Calculated properties

When layered α-lithium metaaluminate is calculated with r2SCAN meta-GGA, the ΔHf is -2.95 eV atom⁻¹. When LiAlO2 (γ, P41212) is measured, the formation enthalpy is -1188.7 kJ/mol, or -3.0799 eV/atom (298.15 K, solution calorimetry).

We ran r2SCAN meta-GGA on Li2Sn3 [P4/mbm] and found that its magnetic moment is 0.00 μ_B/atom.

When CaBiS2I [#12] is calculated with r2SCAN meta-GGA, the conduction-band density of states effective mass is 1.12 m₀, the effective electron mass mn* in the direction of lowest mass is 0.20 m₀, the heaviest principal electron mass is 3.87 m₀, the splitting between the lowest and next conduction bands at the conduction band minimum is 0.89 eV, the m*_DOS,h is 2.10 m₀ and the minimum eigenvalue of the hole effective-mass tensor is 1.01 m₀.

We ran PBEsol, at 300 K with vibrations on Th3As4 [#220] and found that its PBEsol volume at 300 K including vibrational effects is 24.41 Å3/atom.

We ran r²SCAN+rVV10 on KSeO2Cl [#11] and found that its density is 2.90 g/cm^3, its energy above the lowest-energy combination of other phases is 39 meV/atom and its crystal binding energy relative to isolated atoms is 3.45 eV atom⁻¹.

We ran vdW-DF3-opt2 on ordered BiCd0.5Zn0.5O3 [#146] and found that its polar well depth is 46.2 meV/atom.

We ran r²SCAN+rVV10 on Ba3SrNb2O9 [#164] and found that its density is 5.95 g/cm^3, its energy above the lowest-energy combination of other phases is -18 meV/atom and its crystal binding energy relative to isolated atoms is 6.43 eV atom⁻¹.

When RbS3 [#5] is calculated with r2SCAN meta-GGA, the clamped-ion permittivity ε∞ computed with the r2SCAN functional is 3.83.

We ran r2SCAN meta-GGA on CaNbO2F3 [Cc] and found that its ΔHf is -3.55 eV atom⁻¹.

When Li2TlAlS4 [I-42m] is calculated with r²SCAN+rVV10, the calculated hydrostatic band-gap deformation potential (∂Eg/∂ ln V) is -3.83 eV, the band gap pressure coefficient is 82.1 meV per GPa and the calculated hydrostatic deformation potential of the lowest direct gap (dE_g^dir/dlnV) is -2.73 eV.

When Te3I4Br4 [#12] is calculated with optB86b-vdW, the ΔHf is -0.16 eV atom⁻¹.

When BiGaO3 [#161] is calculated with r2SCAN meta-GGA, the clamped-ion permittivity ε∞ computed with the r2SCAN functional is 5.52.